Calculated properties

rhombohedral TaSiC2 [R3m] (-2.4% [1-100] uniaxial strain) was studied in rVV10, where its density of electronic states g(E) within roughly 0.2 eV on either side of the Fermi level equals 0.398 states/eV per atom and its average Fermi velocity equals 3.565 10⁵ m/s.
B2 RhAl [Pm-3m] was studied in PW91, where its density of electronic states g(E) within roughly 0.2 eV on either side of the Fermi level equals 0.272 states/eV per atom and its average Fermi velocity equals 5.688 10⁵ m/s.